{"formula": "glassy Si0.68Al0.26Ti0.06O1.628N0.161", "xc": "r²SCAN", "remark": "a learned potential made the glass", "formation energy [eV/atom]": -2.758}
{"formula": "amorphous As47Ge11.5Se36.5S5", "xc": "r2SCAN+D3", "remark": "a learned potential made the glass", "formation energy [eV/atom]": -0.0248}
{"formula": "glassy 39.7Al2O3·19La2O3·28.6SiO2·12.7TiO2", "xc": "r²SCAN", "remark": "a learned potential made the glass", "formation energy [eV/atom]": -3.265}
{"formula": "glassy As39Sb20Se14.3S26.6", "xc": "r2SCAN+D3", "remark": "a learned potential made the glass", "formation energy [eV/atom]": -0.0434}
{"formula": "amorphous As17Ga6Se64.7S12.3", "xc": "r2SCAN+D3", "remark": "a learned potential made the glass", "formation energy [eV/atom]": -0.0564}
{"formula": "glassy Ge18As27Sb13Te34.4Se7.6", "xc": "r2SCAN+D3", "remark": "a learned potential made the glass", "formation energy [eV/atom]": 0.0376}
{"formula": "glassy Si0.81Sc0.19O1.659N0.164", "xc": "r²SCAN", "remark": "a learned potential made the glass", "formation energy [eV/atom]": -2.824}
{"formula": "glassy 76.5SiO2·13.6Y2O3·9.9Sc2O3", "xc": "r²SCAN", "remark": "a learned potential made the glass", "formation energy [eV/atom]": -3.21}
{"formula": "amorphous As27Si18Te45.1Se9.9", "xc": "r2SCAN+D3", "remark": "a learned potential made the glass", "formation energy [eV/atom]": 0.0119}
{"formula": "glassy Ge29Si13Sb17Se41", "xc": "r2SCAN+D3", "remark": "a learned potential made the glass", "formation energy [eV/atom]": -0.109}
{"formula": "glassy Sb15Te85", "xc": "r2SCAN+D3", "remark": "a learned potential made the glass", "formation energy [eV/atom]": 0.0613}
{"formula": "glassy 90.1SiO2·5.5La2O3·4.4Ta2O5", "xc": "r²SCAN", "remark": "a learned potential made the glass", "formation energy [eV/atom]": -2.987}
{"formula": "glassy 51.9SiO2·21.5Al2O3·21.5SrO·5.1Y2O3", "xc": "r²SCAN", "remark": "a learned potential made the glass", "formation energy [eV/atom]": -3.159}
{"formula": "amorphous Si58Ta31Sc11 oxynitride with 30% N", "xc": "r²SCAN", "remark": "a learned potential made the glass", "formation energy [eV/atom]": -2.35}
{"formula": "glassy Si0.65Y0.35O1.174N0.434", "xc": "r²SCAN", "remark": "a learned potential made the glass", "formation energy [eV/atom]": -2.673}
{"formula": "glassy Ge25As24Te13.3Se37.7", "xc": "r2SCAN+D3", "remark": "a learned potential made the glass", "formation energy [eV/atom]": -0.0495}
{"formula": "glassy 65.5SiO2·14.9Al2O3·19.5SrO", "xc": "r²SCAN", "remark": "a learned potential made the glass", "formation energy [eV/atom]": -3.061}
{"formula": "glassy As26Se74", "xc": "r2SCAN+D3", "remark": "a learned potential made the glass", "formation energy [eV/atom]": 0.0232}
{"formula": "glassy Ge32Te22.4S45.6", "xc": "r2SCAN+D3", "remark": "a learned potential made the glass", "formation energy [eV/atom]": -0.172}
{"formula": "glassy 84SiO2·16SrO", "xc": "r²SCAN", "remark": "a learned potential made the glass", "formation energy [eV/atom]": -2.968}
{"formula": "glassy As39Sb6Se55", "xc": "r2SCAN+D3", "remark": "a learned potential made the glass", "formation energy [eV/atom]": -0.0401}
{"formula": "amorphous Si60Mg40 oxide", "xc": "r²SCAN", "remark": "a learned potential made the glass", "formation energy [eV/atom]": -2.919}
{"formula": "glassy Ge40Te49.8Se10.2", "xc": "r2SCAN+D3", "remark": "a learned potential made the glass", "formation energy [eV/atom]": 0.0137}
{"formula": "glassy Ge31Te55.2Se13.8", "xc": "r2SCAN+D3", "remark": "a learned potential made the glass", "formation energy [eV/atom]": 0.00665}
{"formula": "amorphous Ge31Ga13Te44.8Se11.2", "xc": "r2SCAN+D3", "remark": "a learned potential made the glass", "formation energy [eV/atom]": -0.109}
{"formula": "glassy Si0.95Al0.05O1.802N0.115", "xc": "r²SCAN", "remark": "a learned potential made the glass", "formation energy [eV/atom]": -2.771}
{"formula": "glassy 80.2SiO2·19.8Ta2O5", "xc": "r²SCAN", "remark": "a learned potential made the glass", "formation energy [eV/atom]": -2.926}
{"formula": "glassy Mg0.5Si0.5O0.814N0.458", "xc": "r²SCAN", "remark": "a learned potential made the glass", "formation energy [eV/atom]": -2.225}
{"formula": "amorphous As27Se40.9Te32.1", "xc": "r2SCAN+D3", "remark": "a learned potential made the glass", "formation energy [eV/atom]": 0.0336}
{"formula": "glassy Ga11Ge13.5Sb13Se62.5", "xc": "r2SCAN+D3", "remark": "a learned potential made the glass", "formation energy [eV/atom]": -0.304}
{"formula": "glassy SiO1.687N0.209", "xc": "r²SCAN", "remark": "a learned potential made the glass", "formation energy [eV/atom]": -2.635}